DFT results

With r²SCAN, we obtain for BiLa₆SbS₆ (Cm, no. 8) a hole effective mass (harmonic mean over directions) of 0.448 m₀.
Calculations on C₁₀H₈N₂ (P2₁/c, no. 14) (at 3 GPa) with rVV10 yield a hole effective mass (harmonic mean over directions) of 2.453 m₀.
Calculations on K3AsP2 (C2/c) (+1.6% uniaxial strain along [100]) with HSE06 (remark: doubtful) yield a hole effective mass (harmonic mean over directions) of 2.361 m₀.
With r²SCAN+D3(BJ), we obtain for C₇H₃ClN₂O₂ (P1̄, no. 2) (remark: doubtful) a hole effective mass (harmonic mean over directions) of 3.160 m₀.
Calculations on CsNa2TaSe3O (Cm) (at 3 GPa) with PBEsol yield a hole effective mass (harmonic mean over directions) of 1.039 m₀.
Calculations on MgCd4SeTe4 (R3m) with LDA yield a hole effective mass (harmonic mean over directions) of 0.164 m₀.
With LDA, we obtain for CSe₂ (Pa3̄, no. 205) a hole effective mass (harmonic mean over directions) of 0.860 m₀.
Calculations on wurtz-kesterite ZnAg₂SiS₄ (at 1.5 GPa) with PBEsol yield a hole effective mass (harmonic mean over directions) of 0.758 m₀.
Calculations on F (Fmmm, no. 69) with HSE06+D3 (remark: doubtful) yield a hole effective mass (harmonic mean over directions) of 4.327 m₀.
With r²SCAN, we obtain for Ti₂SrPbO₆ (P4/mmm, no. 123) (at 6 GPa) (remark: doubtful) a hole effective mass (harmonic mean over directions) of 1.370 m₀.
With r²SCAN, we obtain for CdSnS₂ (P3̄m1, no. 164) a hole effective mass (harmonic mean over directions) of 0.504 m₀, a shear modulus (VRH average) of 26.65 GPa, a polycrystalline Young's modulus (Hill) of 70.76 GPa, an elastic stiffness coefficient c11 of 101.2 GPa and an elastic stiffness coefficient c12 of 47.80 GPa.
With r²SCAN+D3(BJ), we obtain for Ga4Al4TeSe7 (P3m1) a hole effective mass (harmonic mean over directions) of 0.283 m₀.
Calculations on GaAlIn₂Se₆ (R3m, no. 160) (-0.75% uniaxial strain along [11-20]) with rev-vdW-DF2 yield a hole effective mass (harmonic mean over directions) of 0.671 m₀, a strain energy per atom of 0.353 meV/atom and a σ (uniaxial, tension positive) of -0.547 GPa.
With r²SCAN, we obtain for monoclinic NbAlO₄ (+0.75% uniaxial strain along [010]) (remark: doubtful) a hole effective mass (harmonic mean over directions) of 3.006 m₀.
Calculations on C₂₀H₁₇ClN₂O₄ (P1, no. 1) with rVV10 (remark: doubtful) yield a hole effective mass (harmonic mean over directions) of 3.882 m₀.
With r²SCAN+D3(BJ), we obtain for CaSrRb₂AsP (Pm, no. 6) a hole effective mass (harmonic mean over directions) of 1.121 m₀.
With r²SCAN, we obtain for hexagonal La₂O₃ (P3̄m1, no. 164) (+1.2% shear strain between [0001] and [1-100]) (remark: doubtful) a hole effective mass (harmonic mean over directions) of 2.054 m₀.
With LMBJ, we obtain for SbGaCl₆ (R3̄, no. 148) a hole effective mass (harmonic mean over directions) of 1.998 m₀.
With SCAN+rVV10, we obtain for GaYN2 (P-3m1) a hole effective mass (harmonic mean over directions) of 0.794 m₀.
Calculations on hexagonal Al₄SiC₄ (at 3 GPa) with PBEsol yield a hole effective mass (harmonic mean over directions) of 1.087 m₀.
Calculations on Sn₂TiSSe₅ (P3m1, no. 156) (on the lattice of HfSn2SSe5) with SCAN yield a hole effective mass (harmonic mean over directions) of 0.922 m₀.
Calculations on ScN (P4₂/mnm, no. 136) with PBEsol yield a hole effective mass (harmonic mean over directions) of 1.643 m₀.
With LDA (VWN), we obtain for cubic perovskite TaAgO₃ (on the lattice of KTaO3) a hole effective mass (harmonic mean over directions) of 1.598 m₀.
Calculations on ScGaB2O6 (R-3) with PBEsol yield a hole effective mass (harmonic mean over directions) of 2.025 m₀, a shear modulus (VRH average) of 93.68 GPa, a polycrystalline Young's modulus (Hill) of 240.7 GPa, an elastic stiffness coefficient c11 of 380.7 GPa and an elastic stiffness coefficient c12 of 143.8 GPa.